Simulation summary

With r2SCAN, we obtain for LaSnF7 (lanthanum tin fluoride) in #4 an elastic constant (C44) of 19.4 GPa, an elastic constant (C55) of 19.6 GPa, an elastic constant (C66) of 62.6 GPa, an elastic constant (C15) of 9.9 GPa, an elastic constant (C25) of 11.7 GPa and an elastic constant (C35) of -5.2 GPa.
With r2SCAN, we obtain for SrPdSn6 intermetallic in #38 an elastic constant (C44) of 10.1 GPa, an elastic constant (C55) of 11.7 GPa and an elastic constant (C66) of 32.3 GPa.
With r2SCAN, we obtain for Zr4IrPd3 in Pm an elastic constant (C44) of 60.1 GPa, an elastic constant (C55) of 27.8 GPa, an elastic constant (C66) of 60.0 GPa, an elastic constant (C15) of -2.2 GPa, an elastic constant (C25) of -1.1 GPa and an elastic constant (C35) of -1.7 GPa.
With r2SCAN, we obtain for Ca3Au2Sn intermetallic in #123 an elastic constant (C11) of 80.4 GPa, an elastic constant (C12) of 34.9 GPa, an elastic constant (C13) of 37.9 GPa, an elastic constant (C33) of 83.0 GPa, an elastic constant (C44) of 31.7 GPa and an elastic constant (C66) of 25.0 GPa.
Calculations on Hf3Zn2Ga4 intermetallic in #12 with r2SCAN yield an elastic constant (C11) of 245 GPa, an elastic constant (C12) of 81.8 GPa, an elastic constant (C13) of 47.8 GPa, an elastic constant (C22) of 235 GPa, an elastic constant (C23) of 81.6 GPa and an elastic constant (C33) of 249 GPa.
Calculations on SbH3SO4F6 in P-1 with r2SCAN+rVV10 yield an elastic constant (C45) of 2.0 GPa, an elastic constant (C46) of -1.7 GPa and an elastic constant (C56) of -2.4 GPa.
With r2SCAN, we obtain for KSmPdO3 (potassium samarium palladium oxide) in #12 an elastic constant (C46) of 2.9 GPa.
Calculations on Co6Ga5Ge (cobalt gallium germanide) in #65 with r2SCAN yield an elastic constant (C44) of 109 GPa, an elastic constant (C55) of 109 GPa and an elastic constant (C66) of 70.0 GPa.
Calculations on MnSc2TeO8 in #65 with r2SCAN+U yield an elastic constant (C11) of 489 GPa, an elastic constant (C12) of 20.2 GPa, an elastic constant (C13) of 161 GPa, an elastic constant (C22) of 315 GPa, an elastic constant (C23) of 87.4 GPa and an elastic constant (C33) of 409 GPa.
Calculations on SrZnZr2N4 (strontium zinc zirconium nitride) in #63 with r2SCAN yield an elastic constant (C44) of 89.7 GPa, an elastic constant (C55) of 106 GPa and an elastic constant (C66) of 68.1 GPa.
With r2SCAN+rVV10, we obtain for silver dinitrate (Ag(NO3)2) in #14 an elastic constant (C46) of -2.8 GPa.
With r2SCAN+U, we obtain for MgFeF6 in P-1 an elastic constant (C44) of 52.9 GPa, an elastic constant (C55) of 47.7 GPa, an elastic constant (C66) of 36.5 GPa, an elastic constant (C14) of -22.9 GPa, an elastic constant (C15) of 9.6 GPa and an elastic constant (C16) of 1.8 GPa.
Calculations on LaY3Al2 intermetallic in #26 with r2SCAN yield an elastic constant (C11) of 86.9 GPa, an elastic constant (C12) of 52.0 GPa, an elastic constant (C13) of 30.4 GPa, an elastic constant (C22) of 81.2 GPa, an elastic constant (C23) of 29.0 GPa and an elastic constant (C33) of 75.6 GPa.
With r2SCAN, we obtain for Ta2RuRh intermetallic in #139 an elastic constant (C11) of 316 GPa, an elastic constant (C12) of 238 GPa, an elastic constant (C13) of 214 GPa, an elastic constant (C33) of 387 GPa, an elastic constant (C44) of 74.4 GPa and an elastic constant (C66) of 65.4 GPa.
Calculations on lanthanum orthoborate (LaBO3) in #63 with r2SCAN yield an elastic constant (C11) of 236 GPa, an elastic constant (C12) of 75.6 GPa, an elastic constant (C13) of 109 GPa, an elastic constant (C22) of 233 GPa, an elastic constant (C23) of 110 GPa and an elastic constant (C33) of 293 GPa.
Calculations on Sc3IrO (scandium iridium oxide) in #167 with r2SCAN yield an elastic constant (C11) of 218 GPa, an elastic constant (C12) of 100 GPa, an elastic constant (C13) of 83.3 GPa, an elastic constant (C33) of 229 GPa, an elastic constant (C44) of 38.3 GPa and an elastic constant (C14) of 12.2 GPa.
Calculations on Ba2PdCuN in P4/mmm with r2SCAN yield an elastic constant (C11) of 106 GPa, an elastic constant (C12) of 32.5 GPa, an elastic constant (C13) of 24.1 GPa, an elastic constant (C33) of 162 GPa, an elastic constant (C44) of 16.7 GPa and an elastic constant (C66) of 27.0 GPa.
With r2SCAN, we obtain for Zr2CSe MAX phase in #194 an elastic constant (C11) of 285 GPa, an elastic constant (C12) of 85.2 GPa, an elastic constant (C13) of 96.1 GPa, an elastic constant (C33) of 308 GPa and an elastic constant (C44) of 128 GPa.
Calculations on Y3Sc7 in C2/m with r2SCAN yield an elastic constant (C46) of 4.1 GPa.
Calculations on TaVB2 (tantalum vanadium boride) in #38 with r2SCAN yield an elastic constant (C44) of 228 GPa, an elastic constant (C55) of 219 GPa and an elastic constant (C66) of 278 GPa.
Calculations on LaRh2Al5 intermetallic in #71 with r2SCAN yield an elastic constant (C11) of 159 GPa, an elastic constant (C12) of 72.9 GPa, an elastic constant (C13) of 53.9 GPa, an elastic constant (C22) of 180 GPa, an elastic constant (C23) of 83.9 GPa and an elastic constant (C33) of 134 GPa.
With r2SCAN, we obtain for CaAg2GaAl intermetallic in #44 an elastic constant (C44) of 18.1 GPa, an elastic constant (C55) of 22.4 GPa and an elastic constant (C66) of 19.0 GPa.
Calculations on Mn3IrGe (manganese iridium germanide) in #198 with r2SCAN yield an elastic constant (C11) of 214 GPa, an elastic constant (C12) of 97.3 GPa and an elastic constant (C44) of 70.0 GPa.
With r2SCAN, we obtain for Sm-123 (Ba2SmCu3O7) in #47 an elastic constant (C11) of 231 GPa, an elastic constant (C12) of 122 GPa, an elastic constant (C13) of 70.3 GPa, an elastic constant (C22) of 259 GPa, an elastic constant (C23) of 67.0 GPa and an elastic constant (C33) of 170 GPa.